Simulation summary

Calculations on Ge substituting for Si in HfPtSi (Pnma) (1 in 8) with r²SCAN+SOC yield a substitution energy of 0.6 eV.